{"formula": "tetragonal Pd5SnTe2", "sg": "I4/mmm", "case": "biaxially strained by +2% in the (001) plane", "xc": "OFR2", "average DOS within approximately ±0.2 eV of the Fermi level [states/eV per atom]": 0.470}
{"formula": "MoTaSnS6", "sg": "Cm", "xc": "OFR2", "average DOS within approximately ±0.2 eV of the Fermi level [states/eV per atom]": 0.368}
{"formula": "cubic MnCo2Pb", "sg": "Fm-3m", "xc": "rSCAN", "average DOS within approximately ±0.2 eV of the Fermi level [states/eV per atom]": 0.568, "average Fermi velocity [10⁵ m/s]": 4.290, "degree of spin polarisation around EF [%]": -13.74, "largest single-site spin moment (m_max) [μ_B]": 3.555}
{"formula": "tetragonal Ca2Ir4GaSi3", "sg": "P-4m2", "xc": "N12-SX", "average DOS within approximately ±0.2 eV of the Fermi level [states/eV per atom]": 0.285}
{"formula": "orthorhombic Hf3Zr3Ta2N2", "sg": "Fmmm", "case": "lattice fixed to that of Zr3Ti3Ta2N2", "xc": "r2SCAN", "average DOS within approximately ±0.2 eV of the Fermi level [states/eV per atom]": 0.573}
{"formula": "rhombohedral RuPt3GeSi3", "sg": "R3", "xc": "PBEsol", "average DOS within approximately ±0.2 eV of the Fermi level [states/eV per atom]": 0.389}
{"formula": "hexagonal TaVGe", "sg": "P-62m", "xc": "PBEsol", "average DOS within approximately ±0.2 eV of the Fermi level [states/eV per atom]": 0.767, "degree of spin polarisation around EF [%]": -28.69, "largest single-site spin moment (m_max) [μ_B]": 0.886}
{"formula": "tetragonal MnFe2Ni", "sg": "P4/mmm", "case": "biaxially strained by +1.6% in the (001) plane", "xc": "r2SCAN", "average DOS within approximately ±0.2 eV of the Fermi level [states/eV per atom]": 0.635, "average Fermi velocity [10⁵ m/s]": 3.499, "degree of spin polarisation around EF [%]": -53.46, "largest single-site spin moment (m_max) [μ_B]": 3.492}
{"formula": "Zr2Pt3", "sg": "I4/mmm", "xc": "PBEsol", "average DOS within approximately ±0.2 eV of the Fermi level [states/eV per atom]": 0.509}
{"formula": "trigonal Ta2N", "sg": "P-31m", "case": "biaxially strained by +1.5% in the (0001) plane", "xc": "PBEsol", "average DOS within approximately ±0.2 eV of the Fermi level [states/eV per atom]": 0.358, "energy difference ΔE with respect to the unstrained lattice [meV/atom]": 8.688, "average in-plane stress (tensile positive) [GPa]": 7.320}
{"formula": "CaGe2P2", "sg": "R-3m", "case": "+1.6% biaxial strain in the (0001) plane, other dimensions held", "xc": "PBEsol", "average DOS within approximately ±0.2 eV of the Fermi level [states/eV per atom]": 0.082, "energy difference ΔE with respect to the unstrained lattice [meV/atom]": 5.223, "average in-plane stress (tensile positive) [GPa]": 2.671}
{"formula": "tetragonal NbMo8", "sg": "I4/mmm", "xc": "r2SCAN+SOC", "average DOS within approximately ±0.2 eV of the Fermi level [states/eV per atom]": 0.525}
{"formula": "IrRh6In", "sg": "P4/mmm", "case": "+1.5% uniaxial strain along [001]", "xc": "r2SCAN", "average DOS within approximately ±0.2 eV of the Fermi level [states/eV per atom]": 0.858, "energy difference ΔE with respect to the unstrained lattice [meV/atom]": 2.359, "uniaxial tensile stress (negative in compression) [GPa]": 3.670}
{"formula": "trigonal Nb3TiC2Sn2", "sg": "P3m1", "xc": "HSE06", "average DOS within approximately ±0.2 eV of the Fermi level [states/eV per atom]": 0.338}
{"formula": "Ti3GaN", "sg": "Cmcm", "xc": "HSE12s", "average DOS within approximately ±0.2 eV of the Fermi level [states/eV per atom]": 0.429}
{"formula": "TaAl", "sg": "P4/mmm", "case": "on the lattice of TaRu", "xc": "HLE17", "average DOS within approximately ±0.2 eV of the Fermi level [states/eV per atom]": 0.755, "average Fermi velocity [10⁵ m/s]": 4.833}